DFT results

We ran SevenNet-0 (machine-learned potential) on Hf5Ni3 (space group P4/mmm) and found that its C44 is 18.97 GPa, its Poisson's ratio from the Hill-averaged bulk and shear moduli is 0.422, its longitudinal wave speed cL in a polycrystal is 3.535 km/s, its transverse wave speed cT in a polycrystalline solid is 1.301 km/s and its Debye temperature ΘD from the average sound velocity is 169.1 K.
We ran PET-OMAD-S (machine-learned potential) on Ca3Cu2Cd2P4 (space group P-3m1) and found that its C44 is 39.93 GPa, its Poisson's ratio from the Hill-averaged bulk and shear moduli is 0.237, its longitudinal wave speed cL in a polycrystal is 5.254 km/s, its transverse wave speed cT in a polycrystalline solid is 3.085 km/s and its Debye temperature ΘD from the average sound velocity is 378.6 K.
When Li2NaRh3Se6 (space group R-3) is calculated with MACE-MPA-0+D3(BJ) (machine-learned potential), the C44 is 25.31 GPa, the Poisson's ratio from the Hill-averaged bulk and shear moduli is 0.305, the longitudinal wave speed cL in a polycrystal is 3.838 km/s, the transverse wave speed cT in a polycrystalline solid is 2.031 km/s and the Debye temperature ΘD from the average sound velocity is 255.7 K.
When BrCa4ClP2 (space group I-4) is calculated with MACE-MPA-0 (machine-learned potential), the C44 is 10.02 GPa, the Poisson's ratio from the Hill-averaged bulk and shear moduli is 0.337, the longitudinal wave speed cL in a polycrystal is 4.200 km/s, the transverse wave speed cT in a polycrystalline solid is 2.084 km/s and the Debye temperature ΘD from the average sound velocity is 211.8 K.